Relaxed structures from a DFT study of atomic N adsorbed on hydroxylated MgO(111), with 13.1 bridging OH per nm²

They can include metastable forms and reference structures, such as a clean host or a free molecule. Learned potentials proposed many of the starting structures, and made any amorphous part.

A slab (H24Mg36NO48, net moment 3 μB), relaxed in r2SCAN+rVV10 with the first 36 atoms held:
109
Lattice="10.2758 0 0 -5.1379 8.8991 0 0 0 26" pbc="T T F"
H 0.854 1.482 5
H 5.992 1.482 5
H 3.423 2.966 5
H 8.561 2.966 5
H 0.854 4.449 5
H 5.992 4.449 5
H -1.714 5.932 5
H 3.423 5.932 5
H 0.854 7.415 5
H 5.992 7.415 5
H -1.714 8.898 5
H 3.424 8.898 5
O 0.855 1.48 5.954
O 5.993 1.48 5.954
O 3.424 2.963 5.954
O 8.562 2.963 5.954
O 0.855 4.446 5.954
O 5.993 4.446 5.954
O -1.714 5.929 5.954
O 3.424 5.929 5.954
O 0.855 7.412 5.954
O 5.993 7.412 5.954
O -1.714 8.896 5.954
O 3.424 8.896 5.954
Mg 2.567 1.48 7.016
Mg 7.705 1.48 7.016
Mg -0.002 2.963 7.016
Mg 5.136 2.963 7.016
Mg 2.567 4.446 7.016
Mg 7.705 4.446 7.016
Mg -0.002 5.93 7.016
Mg 5.136 5.93 7.016
Mg -2.57 7.413 7.016
Mg 2.567 7.413 7.016
Mg -0.002 8.896 7.016
Mg 5.136 8.896 7.016
O 4.28 1.48 8.234
O 9.418 1.48 8.235
O 1.71 2.963 8.235
O 6.849 2.963 8.235
O -0.858 4.447 8.235
O 4.28 4.446 8.234
O 1.71 5.93 8.235
O 6.849 5.929 8.235
O -0.858 7.413 8.235
O 4.28 7.413 8.234
O -3.427 8.896 8.234
O 1.711 8.896 8.234
Mg 0.854 1.48 9.447
Mg 5.992 1.48 9.446
Mg 3.424 2.964 9.447
Mg 8.562 2.964 9.448
Mg 0.853 4.447 9.448
Mg 5.992 4.447 9.447
Mg -1.714 5.929 9.448
Mg 3.424 5.929 9.446
Mg 0.854 7.413 9.447
Mg 5.992 7.413 9.446
Mg -1.715 8.896 9.447
Mg 3.423 8.896 9.446
O 2.567 1.48 10.658
O 7.704 1.479 10.658
O -0.003 2.965 10.662
O 5.136 2.963 10.658
O 2.568 4.447 10.658
O 7.706 4.447 10.662
O -0.003 5.929 10.662
O 5.136 5.93 10.658
O -2.571 7.414 10.658
O 2.567 7.413 10.659
O -0.002 8.896 10.658
O 5.136 8.896 10.658
Mg 4.28 1.48 11.877
Mg 9.418 1.478 11.875
Mg 1.712 2.962 11.875
Mg 6.847 2.963 11.875
Mg -0.858 4.447 11.892
Mg 4.28 4.446 11.88
Mg 1.712 5.931 11.875
Mg 6.847 5.93 11.875
Mg -0.857 7.415 11.875
Mg 4.28 7.413 11.877
Mg -3.427 8.896 11.88
Mg 1.711 8.896 11.88
O 0.854 1.481 12.939
O 5.992 1.481 12.94
O 3.423 2.963 12.94
O 8.558 2.957 12.94
O 0.861 4.447 12.94
O 5.993 4.447 12.939
O -1.718 5.936 12.94
O 3.423 5.93 12.94
O 0.854 7.412 12.939
O 5.992 7.412 12.94
O -1.714 8.896 12.94
O 3.424 8.896 12.94
H 3.423 0.005 13.893
H 0.846 1.495 13.893
H 5.986 1.477 13.893
H 8.528 2.906 13.892
H 3.43 2.96 13.893
H 0.914 4.447 13.892
H 6.011 4.447 13.893
H 3.429 5.933 13.893
H -1.747 5.985 13.892
H 0.844 7.398 13.893
H 5.985 7.417 13.893
H 3.423 8.888 13.893
N -0.874 4.445 15.478

A slab (H24Mg36NO48, net moment 3 μB), relaxed in r2SCAN+rVV10 with the first 36 atoms held:
109
Lattice="10.2758 0 0 -5.1379 8.8991 0 0 0 26" pbc="T T F"
H 0.854 1.482 5
H 5.992 1.482 5
H 3.423 2.966 5
H 8.561 2.966 5
H 0.854 4.449 5
H 5.992 4.449 5
H -1.714 5.932 5
H 3.423 5.932 5
H 0.854 7.415 5
H 5.992 7.415 5
H -1.714 8.898 5
H 3.424 8.898 5
O 0.855 1.48 5.954
O 5.993 1.48 5.954
O 3.424 2.963 5.954
O 8.562 2.963 5.954
O 0.855 4.446 5.954
O 5.993 4.446 5.954
O -1.714 5.929 5.954
O 3.424 5.929 5.954
O 0.855 7.412 5.954
O 5.993 7.412 5.954
O -1.714 8.896 5.954
O 3.424 8.896 5.954
Mg 2.567 1.48 7.016
Mg 7.705 1.48 7.016
Mg -0.002 2.963 7.016
Mg 5.136 2.963 7.016
Mg 2.567 4.446 7.016
Mg 7.705 4.446 7.016
Mg -0.002 5.93 7.016
Mg 5.136 5.93 7.016
Mg -2.57 7.413 7.016
Mg 2.567 7.413 7.016
Mg -0.002 8.896 7.016
Mg 5.136 8.896 7.016
O 4.28 1.48 8.234
O 9.418 1.48 8.234
O 1.711 2.963 8.235
O 6.849 2.963 8.235
O -0.858 4.447 8.235
O 4.28 4.447 8.235
O 1.711 5.93 8.234
O 6.849 5.93 8.235
O -0.858 7.413 8.235
O 4.28 7.413 8.235
O -3.427 8.896 8.235
O 1.711 8.896 8.234
Mg 0.854 1.48 9.447
Mg 5.992 1.48 9.447
Mg 3.424 2.963 9.447
Mg 8.561 2.963 9.447
Mg 0.855 4.447 9.446
Mg 5.993 4.447 9.448
Mg -1.715 5.93 9.448
Mg 3.424 5.93 9.447
Mg 0.855 7.413 9.447
Mg 5.993 7.412 9.448
Mg -1.714 8.896 9.447
Mg 3.424 8.896 9.447
O 2.567 1.48 10.659
O 7.705 1.48 10.659
O -0.002 2.963 10.659
O 5.136 2.962 10.658
O 2.567 4.447 10.659
O 7.705 4.447 10.661
O -0.001 5.93 10.658
O 5.137 5.93 10.661
O -2.571 7.412 10.661
O 2.567 7.413 10.659
O -0.002 8.896 10.659
O 5.136 8.897 10.658
Mg 4.28 1.48 11.88
Mg 9.418 1.48 11.88
Mg 1.711 2.963 11.877
Mg 6.85 2.962 11.875
Mg -0.857 4.445 11.875
Mg 4.278 4.447 11.876
Mg 1.711 5.93 11.88
Mg 6.849 5.93 11.89
Mg -0.857 7.414 11.875
Mg 4.278 7.413 11.876
Mg -3.426 8.898 11.876
Mg 1.711 8.896 11.877
O 0.855 1.48 12.94
O 5.993 1.48 12.94
O 3.424 2.964 12.94
O 8.561 2.964 12.94
O 0.854 4.446 12.94
O 5.99 4.441 12.94
O -1.708 5.93 12.94
O 3.424 5.93 12.94
O 0.854 7.413 12.94
O 5.99 7.418 12.94
O -1.715 8.896 12.94
O 3.424 8.895 12.94
H 8.555 0.001 13.893
H 0.855 1.488 13.893
H 5.992 1.474 13.893
H 3.418 2.96 13.893
H 8.554 2.977 13.893
H 0.861 4.443 13.893
H 5.966 4.4 13.892
H -1.658 5.93 13.892
H 3.439 5.93 13.893
H 0.861 7.417 13.893
H 5.965 7.461 13.892
H -1.722 8.883 13.893
N 6.85 5.928 15.524

A slab (H24Mg36NO48, net moment 1 μB), relaxed in r2SCAN+rVV10 with the first 36 atoms held:
109
Lattice="10.2758 0 0 -5.1379 8.8991 0 0 0 26" pbc="T T F"
H 0.854 1.482 5
H 5.992 1.482 5
H 3.423 2.966 5
H 8.561 2.966 5
H 0.854 4.449 5
H 5.992 4.449 5
H -1.714 5.932 5
H 3.423 5.932 5
H 0.854 7.415 5
H 5.992 7.415 5
H -1.714 8.898 5
H 3.424 8.898 5
O 0.855 1.48 5.954
O 5.993 1.48 5.954
O 3.424 2.963 5.954
O 8.562 2.963 5.954
O 0.855 4.446 5.954
O 5.993 4.446 5.954
O -1.714 5.929 5.954
O 3.424 5.929 5.954
O 0.855 7.412 5.954
O 5.993 7.412 5.954
O -1.714 8.896 5.954
O 3.424 8.896 5.954
Mg 2.567 1.48 7.016
Mg 7.705 1.48 7.016
Mg -0.002 2.963 7.016
Mg 5.136 2.963 7.016
Mg 2.567 4.446 7.016
Mg 7.705 4.446 7.016
Mg -0.002 5.93 7.016
Mg 5.136 5.93 7.016
Mg -2.57 7.413 7.016
Mg 2.567 7.413 7.016
Mg -0.002 8.896 7.016
Mg 5.136 8.896 7.016
O 4.28 1.48 8.235
O 9.419 1.479 8.234
O 1.71 2.963 8.236
O 6.849 2.962 8.232
O -0.858 4.446 8.235
O 4.279 4.448 8.235
O 1.71 5.93 8.236
O 6.848 5.931 8.234
O -0.857 7.414 8.235
O 4.281 7.412 8.238
O -3.427 8.897 8.236
O 1.711 8.894 8.234
Mg 5.992 1.474 9.442
Mg -1.708 2.96 9.441
Mg 3.42 2.96 9.445
Mg 5.992 4.447 9.437
Mg -1.71 5.931 9.444
Mg 3.42 5.933 9.447
Mg 5.992 7.418 9.446
Mg 0.854 1.48 9.454
Mg 0.854 4.446 9.452
Mg 0.856 7.413 9.454
Mg -1.713 8.897 9.452
Mg 3.425 8.894 9.454
O 7.709 1.473 10.648
O 5.14 0.001 10.664
O 2.569 1.482 10.663
O -0.007 2.962 10.664
O 5.141 2.974 10.653
O 2.565 4.445 10.656
O 7.694 4.448 10.652
O -0.004 5.929 10.662
O 5.14 5.923 10.67
O -2.568 7.415 10.655
O 2.569 7.41 10.666
O 5.138 8.893 10.666
Mg 6.868 2.931 11.825
Mg 4.26 4.444 11.846
Mg -3.414 5.946 11.845
Mg 4.285 1.478 11.885
Mg 9.418 1.482 11.899
Mg 1.715 2.959 11.894
Mg -0.858 4.441 11.884
Mg 1.712 5.928 11.887
Mg -0.856 7.407 11.894
Mg 4.279 7.415 11.897
Mg -3.426 8.894 11.887
Mg 1.709 8.898 11.899
O 0.859 1.472 12.945
O 5.997 1.494 12.937
O 3.444 2.971 12.934
O 8.548 2.967 12.938
O 0.859 4.444 12.94
O -1.731 5.916 12.934
O 3.446 5.911 12.943
O 0.86 7.405 12.946
O 5.999 7.384 12.942
O -1.714 8.891 12.94
O 3.426 8.892 12.947
O 6.016 4.403 12.979
H 3.46 0.029 13.892
H 8.532 0.053 13.898
H 0.835 1.521 13.898
H 6.02 1.737 13.862
H 3.538 3.012 13.883
H 8.325 3.075 13.861
H 0.808 4.433 13.892
H -1.818 5.852 13.882
H 3.354 5.914 13.893
H -4.227 7.453 13.892
H 0.828 7.451 13.898
N 6.07 4.325 14.317
H 5.55 5.163 14.639

A slab (H24Mg36NO48, net moment 3 μB), relaxed in r2SCAN+rVV10 with the first 36 atoms held:
109
Lattice="10.2758 0 0 -5.1379 8.8991 0 0 0 26" pbc="T T F"
H 0.854 1.482 5
H 5.992 1.482 5
H 3.423 2.966 5
H 8.561 2.966 5
H 0.854 4.449 5
H 5.992 4.449 5
H -1.714 5.932 5
H 3.423 5.932 5
H 0.854 7.415 5
H 5.992 7.415 5
H -1.714 8.898 5
H 3.424 8.898 5
O 0.855 1.48 5.954
O 5.993 1.48 5.954
O 3.424 2.963 5.954
O 8.562 2.963 5.954
O 0.855 4.446 5.954
O 5.993 4.446 5.954
O -1.714 5.929 5.954
O 3.424 5.929 5.954
O 0.855 7.412 5.954
O 5.993 7.412 5.954
O -1.714 8.896 5.954
O 3.424 8.896 5.954
Mg 2.567 1.48 7.016
Mg 7.705 1.48 7.016
Mg -0.002 2.963 7.016
Mg 5.136 2.963 7.016
Mg 2.567 4.446 7.016
Mg 7.705 4.446 7.016
Mg -0.002 5.93 7.016
Mg 5.136 5.93 7.016
Mg -2.57 7.413 7.016
Mg 2.567 7.413 7.016
Mg -0.002 8.896 7.016
Mg 5.136 8.896 7.016
O 4.28 1.48 8.234
O 9.418 1.48 8.234
O 1.711 2.963 8.235
O 6.849 2.963 8.234
O -0.858 4.447 8.235
O 4.28 4.447 8.234
O 1.71 5.93 8.235
O 6.849 5.93 8.235
O -0.858 7.413 8.235
O 4.28 7.413 8.234
O -3.427 8.896 8.234
O 1.711 8.896 8.235
Mg 0.854 1.48 9.447
Mg 5.992 1.481 9.447
Mg 3.424 2.963 9.447
Mg 8.561 2.963 9.447
Mg 0.854 4.447 9.448
Mg 5.992 4.446 9.446
Mg -1.714 5.93 9.448
Mg 3.423 5.93 9.447
Mg 0.854 7.413 9.448
Mg 5.992 7.413 9.446
Mg -1.715 8.896 9.447
Mg 3.424 8.896 9.447
O 2.567 1.479 10.659
O 7.705 1.481 10.659
O -0.002 2.963 10.659
O 5.136 2.963 10.659
O 2.567 4.446 10.659
O 7.705 4.446 10.659
O -0.002 5.93 10.664
O 5.135 5.93 10.658
O -2.571 7.413 10.659
O 2.567 7.413 10.659
O -0.002 8.896 10.659
O 5.136 8.896 10.659
Mg 6.85 -0.001 11.873
Mg 4.28 1.48 11.879
Mg 9.418 1.48 11.879
Mg 1.712 2.961 11.874
Mg 6.849 2.964 11.879
Mg -0.859 4.446 11.881
Mg 4.279 4.446 11.879
Mg 1.711 5.93 11.881
Mg 6.846 5.93 11.873
Mg -0.859 7.413 11.881
Mg 4.279 7.413 11.879
Mg -3.427 8.896 11.879
O 0.855 1.481 12.94
O 5.992 1.479 12.94
O 3.423 2.963 12.94
O 8.561 2.963 12.941
O 0.857 4.443 12.939
O 5.993 4.447 12.94
O -1.72 5.93 12.938
O 3.424 5.93 12.941
O 0.857 7.417 12.939
O 5.993 7.412 12.94
O -1.715 8.896 12.941
O 3.423 8.896 12.94
H 8.562 0.003 13.893
H 0.859 1.476 13.893
H 5.997 1.484 13.893
H -1.709 2.973 13.895
H 3.424 2.957 13.893
H 0.877 4.407 13.892
H 5.985 4.448 13.893
H -1.771 5.93 13.89
H 3.413 5.93 13.895
H 5.985 7.412 13.893
H 0.878 7.453 13.892
H -1.709 8.887 13.895
N -0.036 5.932 15.521
